Calculated properties

tetragonal LaC₂ (space group I4/mmm, no. 139) by DFT-PBEsol => density of states within about 0.2 eV of the Fermi level 0.335 states/eV per atom, mean Fermi velocity 7.360 10⁵ m/s
WGeSi (space group I4mm, no. 107), (1 1 0) surface plane, slab thickness = 4.6 Å by DFT-PBEsol => density of states within about 0.2 eV of the Fermi level 0.890 states/eV per atom
Al₂Ru (space group Fm3̄m, no. 225), (1 1 0) surface plane, slab thickness = 6.1 Å by DFT-PBEsol => density of states within about 0.2 eV of the Fermi level 0.448 states/eV per atom
RhGe (space group Pnma, no. 62), (1 0 0) surface plane, slab thickness = 8.5 Å by optB88-vdW => density of states within about 0.2 eV of the Fermi level 0.650 states/eV per atom
NbNBr (space group P3m1), sheet, 2 layers by PBE+D3(BJ) => density of states within about 0.2 eV of the Fermi level 1.168 states/eV per atom
LaTh₃Zn₂ (space group Fmm2, no. 42), (1 1 0) surface plane, slab thickness = 7.3 Å by DFT-r2SCAN => density of states within about 0.2 eV of the Fermi level 1.037 states/eV per atom
TaNbSe₈ (space group P422, no. 89) by DFT-PBEsol => density of states within about 0.2 eV of the Fermi level 0.242 states/eV per atom
Fe₂CoNi (space group P4/mmm, no. 123) by DFT-PBE => density of states within about 0.2 eV of the Fermi level 1.193 states/eV per atom, mean Fermi velocity 2.575 10⁵ m/s, spin polarisation near the Fermi level -73.13 %, largest spin moment on one atom 2.816 μB